Computed values

chalcopyrite LiGaTe2 (space group I-42d)
functional: GGA-PBEsol
total (electronic + ionic) dielectric constant: 10.0

UCsO<sub>3</sub>Br (space group P2<sub>1</sub>/m), uniaxial strain ∥ [010]: +2%
functional: GGA-PBEsol
total (electronic + ionic) dielectric constant: 11.0

KBaP (space group F-43m)
functional: SOGGA
remark: doubtful
total (electronic + ionic) dielectric constant: 10.7

SrGeH6 (space group Fm-3m)
functional: PBEsol+D3(BJ)-ATM
total (electronic + ionic) dielectric constant: 8.4